{"formula": "CaBi2S2F4", "sg": "I4/mmm", "xc": "r2SCAN", "density [g/cm³]": 6.71, "energy above competing phases [meV/atom]": 21, "cohesive energy [eV/atom]": 4.09}
{"formula": "Sc3RhO6", "sg": "R-3", "case": "interstitial Rh", "xc": "r2SCAN, against HSE06's band edges", "defect's donor level, below the conduction-band bottom [eV]": 1.95, "defect's acceptor level, above the valence-band top [eV]": 1.90, "defect's deepest level, from the nearer band edge [eV]": 1.90}
{"formula": "(11-20)-oriented GaIr2O6 surface", "sg": "P321", "xc": "r2SCAN", "surface energy [J/m²]": 2.0}
{"formula": "BaMo3Te3", "sg": "P63/m", "xc": "r2SCAN+rVV10", "bulk modulus [GPa]": 56}